| Crystal | Symmetry | System | Functional | Mean outward shift of the defect site's first shell of neighbours [Å] | Largest shift of a host atom [Å] |
|---|---|---|---|---|---|
| wurtzite boron phosphide | P63mc, No. 186 | point defect P_{B}⁰, 36-atom simulation cell | PBE | 0.207 | 0.226 |
| Ba-Al compound BaAl4 | Immm, No. 71 | point defect V_{Al}⁰ (4-fold site), biaxial ε_∥ = -3% on (100), 25 atoms/cell | PBE | -0.093 | 0.195 |
| Ba2ZrHfO6 | P4/mmm | neutral O vacancy (next to 2 Hf), 30-atom cell | PBEsol | 0.019 | 0.061 |
| cesium rubidium tin chloride (CsRbSnCl6) | F-43m, No. 216 | point defect Cs_{Rb}⁰, 36-atom simulation cell | PBEsol | 0.032 | 0.034 |
| γ-indium monoselenide | R3m, No. 160 | point defect V_{Se}⁰ (site 2 of 2), biaxial ε_∥ = -0.5% on (0001), 28 atoms/cell | PBE+D3(BJ) | -0.332 | 0.380 |
| CuPt-ordered GaInP2 | - | point defect V_{P}⁰ (next to 1 Ga and 3 In), 28-atom simulation cell | PBEsol | -0.229 | 0.458 |
| titanium niobium nitride (Ti3NbN4) | P4/mmm, No. 123 | point defect V_{N}⁰ (next to 4 Nb and 2 Ti), 32-atom simulation cell | PBE | -0.024 | 0.045 |
| CGe3Si4 | Amm2, No. 38 | point defect V_{Ge}⁰ (site 2 of 2), 32-atom simulation cell | PBEsol | -0.534 | 1.695 |
| NiBrI | R3m | neutral Ni vacancy, 24-atom cell | PBE+D3(BJ) | 0.051 | 0.144 |
| Ga3InSe2Te2 | P3m1, No. 156 | point defect Ga_{Te}⁰ (site 1 of 2), 32-atom simulation cell | PBE+D3(BJ) | 0.027 | 0.079 |
| AlAsIn2P2 | P-3m1, No. 164 | point defect P_{As}⁰, 24-atom simulation cell | LDA | -0.056 | 0.057 |
| Co-Ni-Cu compound CoNiCu | I4mm, No. 107 | point defect Ni_{Co}⁰, 27-atom simulation cell | PBEsol | 0.006 | 0.027 |
| GeSi14Sn | P-42m, No. 111 | point defect V_{Si}⁰ (site 2 of 5), 32-atom simulation cell | LDA | -0.320 | 0.509 |
| Hg-Li compound Hg3Li | P63/mmc, No. 194 | point defect Li_{Hg}⁰, 24-atom simulation cell | PBE | -0.062 | 0.335 |
| cadmium magnesium selenide (Cd3MgSe4) | R-3m, No. 166 | point defect V_{Cd}⁰ (site 1 of 2), 32-atom simulation cell | r²SCAN | 0.045 | 0.103 |
| gallium aluminum nitride (GaAlN2) | Cm, No. 8 | point defect Al_{Ga}⁰ (site 1 of 3), 48-atom simulation cell | PBE | -0.054 | 0.060 |
| In2Ga2P3As | R3m | neutral In-on-As antisite, 32-atom cell | r²SCAN | 0.105 | 0.226 |
| Ge3N8Si3 | P-6, No. 174 | point defect V_{N}⁰ (next to 3 Ge), 28-atom simulation cell | PBEsol | -0.122 | 0.122 |
| LiSbBr4 | R-3m | neutral Br vacancy (next to 3 Li), 24-atom cell | PBE+D3(BJ) | 0.355 | 2.404 |
| WTiMoS6 | P3m1 | neutral Mo-on-Ti antisite, 36-atom cell | r²SCAN+D3(BJ) | -0.012 | 0.022 |
| HfW5N6 | P-31m | neutral W vacancy (site 1 of 3), 36-atom cell | PBE | 0.079 | 0.296 |
| CIn4N3 | Pm-3m, No. 221 | point defect N_{C}⁰, 32-atom simulation cell | PBEsol | -0.002 | 0.024 |
| GaIn3PSb3 | Pmm2, No. 25 | point defect V_{Sb}⁰ (site 1 of 3), 32-atom simulation cell | PBEsol | -0.241 | 0.735 |
| ScN | Fm-3m | neutral N vacancy, 32-atom cell | LDA | 0.073 | 0.073 |